DFT results

* reaction Ru(C2H5)Cp(CO)2* → Ru(CH3CH)Cp(CO)2* + H* on Ru(10-11): harmonic transition-state theory on rev-vdW-DF2 (remark: this method missed its lab check on barriers) log10 of the forward rate constant in s⁻¹ (200 °C) 10.2, log10 of the forward rate constant in s⁻¹ (300 °C) 10.7, log10 of the forward rate constant in s⁻¹ (400 °C) 11.1, log10 of the backward rate constant in s⁻¹ (300 °C, per site at unit coverages) -3.5, log10 of the reaction probability per collision from the gas (300 °C) 0.0
* splitting of chemisorbed CH2 into adsorbed CH and a hydrogen adatom on Al-terminated θ-CuAl2(001): harmonic transition-state theory on r²SCAN+rVV10//rev-vdW-DF2 (remark: the same calculation in rev-vdW-DF2 missed its lab check on barriers; the surface itself rearranges) log10 of the forward rate constant in s⁻¹ (200 °C) -2.0, log10 of the forward rate constant in s⁻¹ (300 °C) 0.7, log10 of the forward rate constant in s⁻¹ (400 °C) 2.6, log10 of the backward rate constant in s⁻¹ (300 °C, per site at unit coverages) 4.6
* the reaction Al(CH3)2* + TiCl4* → Al(CH3)2Cl* + TiCl3* on Al-terminated γ-TiAl(110): harmonic transition-state theory on rev-vdW-DF2 (remark: this method missed its lab check on barriers; only an estimate, as no saddle converged) log10 of the forward rate constant in s⁻¹ (200 °C, per site at unit coverages) 8.0, log10 of the forward rate constant in s⁻¹ (300 °C, per site at unit coverages) 8.7, log10 of the forward rate constant in s⁻¹ (400 °C, per site at unit coverages) 9.2, log10 of the backward rate constant in s⁻¹ (300 °C, per site at unit coverages) 9.7
* the reaction NCCN* → 2 CN* on Rh(111): harmonic transition-state theory on r²SCAN+rVV10//rev-vdW-DF2 (remark: the same calculation in rev-vdW-DF2 missed its lab check on barriers; the slab's lower magnetic state isn't used) log10 of the forward rate constant in s⁻¹ (200 °C) 6.8, log10 of the forward rate constant in s⁻¹ (300 °C) 7.9, log10 of the forward rate constant in s⁻¹ (400 °C) 8.6, log10 of the backward rate constant in s⁻¹ (300 °C, per site at unit coverages) -1.1
* bond cleavage in Mo(CO)2* yielding Mo(CO)* and CO* on a hexagonal MoSi2(10-11) surface terminated by Si atoms: harmonic transition-state theory on optB88-vdW//rev-vdW-DF2 (remark: the same calculation in rev-vdW-DF2 missed its lab check on barriers; the surface itself rearranges; only an estimate, as no saddle converged) log10 of the forward rate constant in s⁻¹ (200 °C) 4.6, log10 of the forward rate constant in s⁻¹ (300 °C) 6.0, log10 of the forward rate constant in s⁻¹ (400 °C) 7.0
* reaction NiCp(NO)* + H* → Ni(NO)* + CpH* on Ni/Si-terminated NiSi(111): harmonic transition-state theory on r²SCAN+rVV10//rev-vdW-DF2 (remark: the same calculation in rev-vdW-DF2 missed its lab check on barriers; the path may rise further; a lower path, on which other bonds change too, may exist; only an estimate, as no saddle converged; further bonds break past the saddle) log10 of the forward rate constant in s⁻¹ (200 °C, per site at unit coverages) -7.6, log10 of the forward rate constant in s⁻¹ (300 °C, per site at unit coverages) -3.9, log10 of the forward rate constant in s⁻¹ (400 °C, per site at unit coverages) -1.3, log10 of the backward rate constant in s⁻¹ (300 °C, per site at unit coverages) -3.2
* surface step cyclo[C(CCH2)CHCHCHCH]* → cyclo[C(CCH2)CCHCHCH]* + H* on the Ru/Si-terminated CsCl-type RuSi(110) surface: harmonic transition-state theory on r²SCAN+rVV10//rev-vdW-DF2 (remark: the same calculation in rev-vdW-DF2 missed its lab check on barriers; the barrier may be too low, as DFT didn't follow the whole path) log10 of the forward rate constant in s⁻¹ (200 °C) 3.9, log10 of the forward rate constant in s⁻¹ (300 °C) 5.7, log10 of the forward rate constant in s⁻¹ (400 °C) 6.9, log10 of the backward rate constant in s⁻¹ (300 °C, per site at unit coverages) 3.0, log10 of the reaction probability per collision from the gas (300 °C) 0.0
* the reaction TiF* → Ti* + F* on Si/Ti-terminated Ti5Si3(0001): harmonic transition-state theory on optB88-vdW//rev-vdW-DF2 (remark: the same calculation in rev-vdW-DF2 missed its lab check on barriers) log10 of the forward rate constant in s⁻¹ (200 °C) 5.1, log10 of the forward rate constant in s⁻¹ (300 °C) 6.4, log10 of the forward rate constant in s⁻¹ (400 °C) 7.4
* SiCl3N(CH3)2* → SiCl2N(CH3)2* + Cl* on the Si-terminated NbSi2(10-12) surface: harmonic transition-state theory on optB88-vdW//rev-vdW-DF2 (remark: the same calculation in rev-vdW-DF2 missed its lab check on barriers) log10 of the forward rate constant in s⁻¹ (200 °C) 5.1, log10 of the forward rate constant in s⁻¹ (300 °C) 6.2, log10 of the forward rate constant in s⁻¹ (400 °C) 7.0, log10 of the backward rate constant in s⁻¹ (300 °C, per site at unit coverages) -4.7, log10 of the reaction probability per collision from the gas (300 °C) -4.7
* decomposition of adsorbed Zn(acac) to adsorbed Zn and adsorbed acac on the (111) surface of iridium, acac: acetylacetonate: harmonic transition-state theory on rev-vdW-DF2 (remark: this method missed its lab check on barriers) log10 of the forward rate constant in s⁻¹ (200 °C) 6.8, log10 of the forward rate constant in s⁻¹ (300 °C) 8.0, log10 of the forward rate constant in s⁻¹ (400 °C) 8.9, log10 of the backward rate constant in s⁻¹ (300 °C, per site at unit coverages) 9.9
* reaction AlH(acac)* → Al(acac)* + H* on Al-terminated RuAl(100), acac: acetylacetonate: harmonic transition-state theory on RPBE//rev-vdW-DF2 log10 of the forward rate constant in s⁻¹ (200 °C) 1.5, log10 of the forward rate constant in s⁻¹ (300 °C) 3.7, log10 of the forward rate constant in s⁻¹ (400 °C) 5.2, log10 of the backward rate constant in s⁻¹ (300 °C, per site at unit coverages) 8.2
* the reaction MoO2(acac)2* + O* → MoO2(CH3C(O)CHC(CH2)O)(acac)* + OH* on Mo(111), acac: acetylacetonate: harmonic transition-state theory on r²SCAN+rVV10//rev-vdW-DF2 (remark: the same calculation in rev-vdW-DF2 missed its lab check on barriers) log10 of the forward rate constant in s⁻¹ (200 °C, per site at unit coverages) 6.4, log10 of the forward rate constant in s⁻¹ (300 °C, per site at unit coverages) 7.5, log10 of the forward rate constant in s⁻¹ (400 °C, per site at unit coverages) 8.2, log10 of the backward rate constant in s⁻¹ (300 °C, per site at unit coverages) 0.3
* the reaction CH3NH2* → CH3NH* + H* on Al/Ir-terminated IrAl(110): harmonic transition-state theory on RPBE//rev-vdW-DF2 log10 of the forward rate constant in s⁻¹ (200 °C) 4.6, log10 of the forward rate constant in s⁻¹ (300 °C) 6.1, log10 of the forward rate constant in s⁻¹ (400 °C) 7.2, log10 of the backward rate constant in s⁻¹ (300 °C, per site at unit coverages) 5.1, log10 of the reaction probability per collision from the gas (300 °C) -7.0
* dissociation of adsorbed SiCl2SiCl3 into adsorbed SiCl3 and SiCl2 on the Si-terminated TaSi2(10-12) surface: harmonic transition-state theory on RPBE//rev-vdW-DF2 log10 of the forward rate constant in s⁻¹ (200 °C) 3.8, log10 of the forward rate constant in s⁻¹ (300 °C) 5.3, log10 of the forward rate constant in s⁻¹ (400 °C) 6.4, log10 of the backward rate constant in s⁻¹ (300 °C, per site at unit coverages) 2.5
* the reaction Mo(NH)(PF3)2* → Mo(PF3)2* + NH* on Mo/N-terminated β-Mo2N(001): harmonic transition-state theory on RPBE//rev-vdW-DF2 log10 of the forward rate constant in s⁻¹ (200 °C) 4.5, log10 of the forward rate constant in s⁻¹ (300 °C) 6.1, log10 of the forward rate constant in s⁻¹ (400 °C) 7.1, log10 of the backward rate constant in s⁻¹ (300 °C, per site at unit coverages) 9.0
* reaction SiClCH2CHCH2* → CH2CHCH2* + SiCl* on Si-terminated MnP-type RhSi(011) (axes b < a < c): harmonic transition-state theory on rev-vdW-DF2 (remark: this method missed its lab check on barriers) log10 of the forward rate constant in s⁻¹ (200 °C) 6.1, log10 of the forward rate constant in s⁻¹ (300 °C) 7.5, log10 of the forward rate constant in s⁻¹ (400 °C) 8.5, log10 of the backward rate constant in s⁻¹ (300 °C, per site at unit coverages) 8.5
* the reaction Ti(C2H5)CpCl2* + H* → TiCpCl2* + C2H6* on Al-terminated Al3Ti(110): harmonic transition-state theory on RPBE//rev-vdW-DF2 (remark: a bond is so stretched that an adsorbate may be little more than its pieces; the barrier may be far too high, as the path may not begin at the reactant's lowest pose; the path may not begin at the reactant's pose) log10 of the forward rate constant in s⁻¹ (200 °C, per site at unit coverages) 5.9, log10 of the forward rate constant in s⁻¹ (300 °C, per site at unit coverages) 7.2, log10 of the forward rate constant in s⁻¹ (400 °C, per site at unit coverages) 8.0
* decomposition of adsorbed Al(C2H5)2 to adsorbed Al(C2H5) and adsorbed C2H5 on Al/Ni-terminated NiAl(110): harmonic transition-state theory on r²SCAN+rVV10//rev-vdW-DF2 (remark: the same calculation in rev-vdW-DF2 missed its lab check on barriers; the saddle has no imaginary mode on a rigid slab) log10 of the forward rate constant in s⁻¹ (200 °C) 7.9, log10 of the forward rate constant in s⁻¹ (300 °C) 8.5, log10 of the forward rate constant in s⁻¹ (400 °C) 8.9, log10 of the backward rate constant in s⁻¹ (300 °C, per site at unit coverages) 11.6
* CH3CC* → CH2CC* + H* step on the Si-terminated IrSi(011) slab (axes b < a < c): harmonic transition-state theory on rev-vdW-DF2 (remark: this method missed its lab check on barriers) log10 of the forward rate constant in s⁻¹ (200 °C) 1.3, log10 of the forward rate constant in s⁻¹ (300 °C) 3.3, log10 of the forward rate constant in s⁻¹ (400 °C) 4.7, log10 of the backward rate constant in s⁻¹ (300 °C, per site at unit coverages) 7.2
* surface dissociation step HCHO* + * → HCO* + H* on Al/Co-terminated CoAl(110): harmonic transition-state theory on rev-vdW-DF2 (remark: this method missed its lab check on barriers) log10 of the forward rate constant in s⁻¹ (200 °C) 13.0, log10 of the forward rate constant in s⁻¹ (300 °C) 13.1, log10 of the forward rate constant in s⁻¹ (400 °C) 13.1, log10 of the backward rate constant in s⁻¹ (300 °C, per site at unit coverages) 7.6, log10 of the reaction probability per collision from the gas (300 °C) 0.0
* C2H2(ads) → 2 CH(ads) on NiSi2(111) with Si termination: harmonic transition-state theory on optB88-vdW//rev-vdW-DF2 (remark: the same calculation in rev-vdW-DF2 missed its lab check on barriers; a much lower path may exist) log10 of the forward rate constant in s⁻¹ (200 °C) -7.6, log10 of the forward rate constant in s⁻¹ (300 °C) -3.9, log10 of the forward rate constant in s⁻¹ (400 °C) -1.3, log10 of the backward rate constant in s⁻¹ (300 °C, per site at unit coverages) 4.5, log10 of the reaction probability per collision from the gas (300 °C) -5.5
* CH3C(C)CH2(a) → CH3C(C)CH(a) + H(a) on the W(110) facet: harmonic transition-state theory on RPBE//rev-vdW-DF2 log10 of the forward rate constant in s⁻¹ (200 °C) 10.6, log10 of the forward rate constant in s⁻¹ (300 °C) 11.1, log10 of the forward rate constant in s⁻¹ (400 °C) 11.5, log10 of the backward rate constant in s⁻¹ (300 °C, per site at unit coverages) 4.5
* the reaction C2H6* → C2H5* + H* on Si-terminated ZrSi2(021) (axes c < a < b): harmonic transition-state theory on optB88-vdW//rev-vdW-DF2 (remark: the same calculation in rev-vdW-DF2 missed its lab check on barriers; the barrier may be too low, as DFT didn't follow the whole path) log10 of the forward rate constant in s⁻¹ (200 °C) -1.1, log10 of the forward rate constant in s⁻¹ (300 °C) 0.9, log10 of the forward rate constant in s⁻¹ (400 °C) 2.4, log10 of the backward rate constant in s⁻¹ (300 °C, per site at unit coverages) -3.9, log10 of the reaction probability per collision from the gas (300 °C) -10.8
* decomposition of adsorbed CHNH2 to adsorbed NH2 and adsorbed CH on Al/Sc-terminated Al3Sc(111): harmonic transition-state theory on r²SCAN+rVV10//rev-vdW-DF2 (remark: the same calculation in rev-vdW-DF2 missed its lab check on barriers) log10 of the forward rate constant in s⁻¹ (200 °C) 1.9, log10 of the forward rate constant in s⁻¹ (300 °C) 4.0, log10 of the forward rate constant in s⁻¹ (400 °C) 5.5, log10 of the backward rate constant in s⁻¹ (300 °C, per site at unit coverages) -1.8